DFT results

r²SCAN gives the (101) surface of sodium neodymium oxide NaNdO2 (space group No. 141) (outermost layer Na, subsurface O, from the bulk band edges) (remark: 4f levels left out) an electron affinity of 0.7 eV.
HSE06 gives the (110) surface of CdZnSi2As4 (space group I-4) (ending in As over ZnSi, from the bulk band edges) an electron affinity of 3.8 eV.
HSE06 predicts that the (001) surface of barium zinc selenide Ba2ZnSe3 (space group No. 62) (outermost layer Zn, subsurface Se, from the bulk band edges) has an electron affinity of 3.1 eV.
HSE06 predicts that the (120) surface of Zn2InPN4 (space group No. 31) (outermost layer Zn, subsurface N, In (out of InN), N (out of InN) and ZnPN2, from the bulk band edges) has an electron affinity of 2.8 eV.
r²SCAN gives the (11-20) surface of NaTb(SO4)2·H2O (space group P3121) (ending in 2 H over O (out of 3 O) and 2 O, from the bulk band edges) (remark: 4f levels left out) an electron affinity of 0.8 eV.
HSE06 gives the (111) surface of ZnSO4 (space group No. 63) (outermost layer a half layer of Zn, subsurface O, from the bulk band edges) an electron affinity of 3.3 eV.
r²SCAN gives the (10-1) surface of strontium calcium molybdenum oxide Sr2CaMoO6 (space group No. 14) (outermost layer O, subsurface O and O, from the bulk band edges) an electron affinity of 3.5 eV.
r²SCAN predicts that the (111) surface of barium platinum hafnium oxide Ba2PtHfO6 (space group No. 225) (outermost layer a half layer of Pt, subsurface BaO3, from the bulk band edges) has an electron affinity of 2.3 eV.
r²SCAN+rVV10 predicts that the (010) surface of C10H8CdClN3O2 (space group No. 2) (outermost layer Cl, subsurface 2 H, from the bulk band edges) has an electron affinity of 3.7 eV.
r²SCAN predicts that the (001) surface of LaSb3O9 (space group No. 63) (outermost layer a half layer of LaO, subsurface O, from the bulk band edges) has an electron affinity of 3.0 eV.
r²SCAN+rVV10 gives the (113) surface of Ag2CdSiTe2Se2 (space group No. 42) (outermost layer Ag, subsurface Se, from the bulk band edges) an electron affinity of 4.8 eV.
r²SCAN+U gives the (001) surface of FeVO4 (space group Cmcm) (ending in half a plane of Fe over O, from the bulk band edges) an electron affinity of 5.0 eV.
HSE06 gives the (310) surface of sillenite-type Bi12TiO20 (outermost layer Bi (out of Bi2O3), subsurface a half layer of O, 3 O, a half layer of O, O, BiO3 (out of Bi2O3) and Bi2O, from the bulk band edges) an electron affinity of 2.2 eV.
r²SCAN predicts that the (107) surface of Pr2Ti2O5S2 (space group No. 139) (outermost layer S, subsurface PrO, Ti, S, O, O, O, PrO and Ti, from the bulk band edges) (remark: 4f levels left out) has an electron affinity of 5.4 eV.
r²SCAN+rVV10 predicts that the (100) surface of As2Se3 (space group C2/m) (ending in Se over As, from the bulk band edges) has an electron affinity of 4.5 eV.
r²SCAN+rVV10 predicts that the (101) surface of BaP4Te2 (space group No. 62) (outermost layer a half layer of Te, subsurface Ba, from the bulk band edges) has an electron affinity of 3.4 eV.
r²SCAN gives the (001) surface of KNd2CuS4 (space group Cmcm) (ending in half a plane of KCuS over S, from the bulk band edges) (remark: 4f levels left out) an electron affinity of 3.8 eV.
r²SCAN+U gives the (101) surface of lanthanum molybdenum oxide La2MoO5 (space group No. 87) (outermost layer O, subsurface La, from the bulk band edges) an electron affinity of 2.8 eV.
r²SCAN predicts that the (100) surface of Ruddlesden–Popper NaPrTiO4 (outermost layer NaPrTiO4, subsurface NaPrTiO4, from the bulk band edges) (remark: 4f levels left out) has an electron affinity of 2.1 eV.
r²SCAN predicts that the (111) surface of yttrium copper oxide YCuO3 (space group No. 57) (outermost layer O, subsurface CuO2, from the bulk band edges) has an electron affinity of 5.1 eV.
HSE06 gives the (121) surface of lanthanum aluminum oxide LaAlO3 (space group No. 74) (outermost layer 2 O, subsurface O, from the bulk band edges) an electron affinity of 2.3 eV.
HSE06 predicts that the (0001) surface of Bi3SbTe6 (space group No. 166) (outermost layer 4 Te, subsurface Bi3Sb, from the bulk band edges) has an electron affinity of 4.4 eV.
HSE06 predicts that the (110) surface of β-Bi2O3 (outermost layer O, subsurface Bi, from the bulk band edges) has an electron affinity of 3.3 eV.
r²SCAN+U predicts that the (001) surface of barium tungsten oxide Ba2W3O10 (space group No. 12) (outermost layer Ba, subsurface Ba and O, from the bulk band edges) has an electron affinity of 1.2 eV.
HSE06 gives the (001) surface of strontium tin sulfide SrSnS3 (space group No. 62) (outermost layer S, subsurface Sn, from the bulk band edges) an electron affinity of 5.8 eV.
r²SCAN gives the (121) surface of Ba3Si2B6O16 (space group No. 2) (outermost layer O, subsurface O and SiB2O5, from the bulk band edges) an electron affinity of 0.5 eV.
HSE06 gives the (01-18) surface of CdInPS (space group R3m) (ending in CdInPS over CdInPS, from the bulk band edges) an electron affinity of 4.2 eV.
HSE06 predicts that the (01-1) surface of rhodonite (CaMn4Si5O15) (outermost layer a half layer of O, subsurface Mn (out of MnO), O (out of MnO), a half layer of O and Si, from the bulk band edges) has an electron affinity of 2.2 eV.
HSE06 gives the (110) surface of aluminum chloride AlCl3 (space group No. 12) (outermost layer Cl, subsurface Cl and Al, from the bulk band edges) an electron affinity of 3.0 eV.
HSE06 predicts that the (110) surface of Ag2Al2Se3S (space group No. 5) (outermost layer Se, subsurface Al, from the bulk band edges) has an electron affinity of 4.1 eV.
r²SCAN predicts that the (010) surface of intermetallic SrCa3Sn2 (space group No. 26) (outermost layer Ca, subsurface Sn, from the bulk band edges) has an electron affinity of 2.4 eV.
r²SCAN gives the (10-11) surface of yttrium scandium oxide Y3ScO6 (space group No. 148) (outermost layer a half layer of Y, subsurface O, from the bulk band edges) an electron affinity of 0.4 eV.